Q: What does DD-PBE0 on HSE06 geometries give for As on O's site in alpha-Al2O3 [R-3c] (charge 0, spin 1/2, about C2 symmetry, nucleus: Al with 5 O at 1.78 to 2.18 Å, 2.28 Å from the atom with the most spin, mean of 2 alike)?
A: The ²⁷Al quadrupolar coupling constant is -12.9 MHz and the spin density integrated over the atom's Voronoi cell is 0.048 electrons.

Q: What does DD-PBE0 on HSE06 geometries give for a missing Al atom in AlN (aluminum nitride) (charge 0, spin 3/2, about C3v symmetry, nucleus: Al with 4 N at 1.89 to 1.91 Å, 5.94 Å from the atom with the most spin)?
A: The ²⁷Al quadrupolar coupling constant is 2.73 MHz and the spin density integrated over the atom's Voronoi cell is -0.001 electrons.